Computed values

According to DFT (r2SCAN), an O atom (bonded to 3 Ga; 2.53 Å from the defect) at an O vacancy holding one H (charge +1; as H on metal; the missing O was bonded to 1 In, 1 Ga and 1 Zn; nearest metals Zn at 1.9 Å, Ga at 2.0 Å, In at 2.2 Å, Ga at 2.6 Å and Ga at 2.9 Å) in amorphous-phase InGaZnO4 (remark: such values missed their lab check; a learned potential made the glass) has an electric quadrupole coupling constant C_Q of the O-17 nucleus of 6.46 MHz and an EFG asymmetry parameter η of 0.10.